{"compound": "cubic Mg₂Ge", "method": "PBE", "bulk elastic modulus [GPa]": 50, "experiment": "bulk modulus 54.6 GPa (Voigt average from measured stiffnesses)"}